DFT results

DD-PBE0 on HSE06 geometries predicts that a substitutional N impurity at the O site paired with a substitutional Cu impurity at the Zn site in wurtzite ZnO (P6_3mc) (charge 0, spin 1, about C1 symmetry, nucleus: O with 4 Zn at 1.98 to 1.99 Å, 3.75 Å from the atom with the most spin) has a Fermi contact hyperfine coupling a_iso of ¹⁷O of -3.75 MHz, an anisotropic ¹⁷O hyperfine coupling constant b (A∥ = a + 2b) of -2.73 MHz, a ¹⁷O NQCC of -0.49 MHz and a Voronoi spin population of the atom of 0.029 electrons.

HISS predicts that a substitutional Os impurity at the Hf site in m-HfO2 (spin state with total moment 0 μB for defect charge -2 and 1 μB for defect charge -3) (remark: a lower electronic state was found; one charge is never the lowest (negative U); one vibration describes it poorly; the carrier changes its orbital on the way; such barriers missed their lab check, and real ones can be far lower) has an electron capture barrier E_b (classical, CCD, initial charge state q = -2) of 1.61 eV.

r²SCAN+rVV10 gives the band of the O-H stretch of hydrogen-bonded OH bonded to Si (one mode per cell) at the reacting site after the step O-HfCl3* + NH3 → O-HfCl2(NH2)* + HCl (earlier: HfCl4 binds at O-H and loses Cl as HCl) on (101)-oriented alpha-cristobalite SiO2 with 4.9 Q3 Si-OH surface sites per nm² (A_cell = 1.6 nm²) (remark: the product may have lower forms) a mean length of the bonds involved in the stretch of 0.995 Å, a Cartesian spring constant between the bonded atoms along the internuclear axis of 34.1 eV/Å² and a H···N hydrogen-bond length of 1.81 Å.

hybrid DFT (HSE06) gives a Sc interstitial in diamond cubic Si (charge +1, spin 1, about C3v symmetry, nucleus: Si with 4 Si at 2.34 to 2.45 Å and 1 Sc at 2.82 Å, 2.82 Å from the atom with the most spin, mean of 3 alike) (remark: the ground state is unsure; the isotropic part lacks core polarization) a ²⁹Si principal hyperfine coupling constant (smallest in magnitude) of 1.94 MHz, a ²⁹Si A-tensor principal component of second-largest magnitude of 3.01 MHz and a ²⁹Si A-tensor eigenvalue of greatest magnitude of -11.7 MHz.

r²SCAN ΔSCF on r²SCAN+rVV10 geometries gives an N atom (in C10H28N5Ta; bonded to 2 C and Ta; N-C 1.45 to 1.46 Å, N-Ta 2.01 Å; one of 3 alike) of reacted Ta(NMe2)5 (split into C10H28N5Ta (on Ir and O) and 2 × H (on Ir)) on (111) surface of iridium with 25% of its fcc hollows occupied by oxygen in a 2×2 superstructure (θ = 0.98 nm⁻²) (remark: its lab check passed, but had no case like this; other products may be lower) a N 1s core-level binding energy (CLBE, Fermi-level reference, aligned to one measured peak) of 397.75 eV.

HSE06 on r²SCAN geometries gives an In atom (bonded to 6 O; 3.58 Å from the defect) at an O vacancy (charge 0; the missing O was bonded to 3 In and 1 Ga; nearest metals In at 1.7 Å, In at 2.2 Å, Ga at 2.2 Å, In at 2.3 Å and Ga at 3.5 Å) in amorphous InGaZnO4 (remark: such values missed their lab check, which had only other elements; a learned potential made the glass; it may ionize in a larger cell) a ¹¹⁵In NMR quadrupolar coupling parameter C_Q of 253 MHz.

RPBE//rev-vdW-DF2 predicts that C6* (chain) → CCCC* + C2* on Mo(110) (chain-C6: a chain of bare carbon atoms) has an E_a from the adsorbed reactant of 0.64 eV.

rev-vdW-DF2 predicts that the dissociation of SiI2N(C(CH3)(NCH3))(CH3)* into SiIN(C(CH3)(NCH3))(CH3)* and I* on Si-terminated IrSi(011) (b < a < c setting) (remark: not checked against measurements) has a reaction energy with each species adsorbed separately of -0.81 eV.

HSE06 (relaxed in HSE06) gives interstitial oxygen in amorphous indium gallium zinc oxide (In:Ga:Zn = 5:1:6) (site hosting a peroxide anion at net defect charge 0, cation–O distances 1.88 Å (Ga) and 1.98 Å (Zn) for one atom, 1.98 and 2.01 Å (both Zn) for the other) (remark: a learned potential made the glass; not checked against measurements, and a related check on crystals missed; one site in one model; includes a lasting rearrangement of the glass) a charge-state transition level (0/−) under the CBM of 0.25 eV, a charge-state transition level (−/2−) under the CBM of 1.11 eV, a charge-state transition level (0/2−) referenced to the VBM of 1.45 eV, a charge-state transition level (0/−) referenced to the VBM of 1.88 eV and a charge-state transition level (−/2−) referenced to the VBM of 1.02 eV.

DFT (r2SCAN) gives Ti at the Mo(001)/TiN(001) coincidence interface (interfacial solute density of one atom per 0.79 nm², 8:9 surface cells in coincidence at 45°, TiN side strained by -0.7% and -0.7%) (remark: not checked against measurements; an idealized interface, with no sites tried inside the TiN) a solute segregation energy to the lowest-energy site from a substitutional site in bulk Mo (negative if bound) of -0.25 eV.

r²SCAN on HSE06 geometries predicts that a substitutional P impurity at the Si site paired with a substitutional B impurity at the Si site in beta-Si3N4 (charge -1, spin 1/2, about C1 symmetry, nucleus: Si with 4 N at 1.73 to 1.74 Å, 4.89 Å from the atom with the most spin) (remark: this charge is never the stable one) has a Voronoi spin population of the atom of 0.010 electrons.

transition-state theory on rev-vdW-DF2//r²SCAN+rVV10 predicts that the reaction EtOH → OEt* + H* (by O-H scission, with the H going to the surface's N; EtOH = ethanol) on clean TiN(100) (1.16 nm² supercell, gas pressure 10 Pa) (remark: this method missed its lab check on sticking probabilities) has an activation energy for reaction out of the adsorbed state from the Arrhenius equation at 250 °C of 0.23 eV, a lg(k/s⁻¹) for the reaction starting from the adsorbed state, 250 °C of 10.4, a log10 of the reverse rate constant in s⁻¹ at 250 °C of 11.1 and a log10 of the forward rate per site in s⁻¹ at 250 °C, ignoring the reverse reaction of 4.3.